Simulation summary

According to PBE, LaNiAl3 in I4mm, No. 107 has a heat of formation of -0.56 eV atom⁻¹. According to rSCAN, InGaAlSb3 in P3m1, No. 156 has a heat of formation of -0.23 eV atom⁻¹. According to PET-OMat-S (machine-learned potential), In5P2As3 in Cm, No. 8 has a heat of formation of -0.23 eV atom⁻¹. According to LDA, Ni2InAs in Pmn2_1, No. 31 has a heat of formation of -0.30 eV atom⁻¹.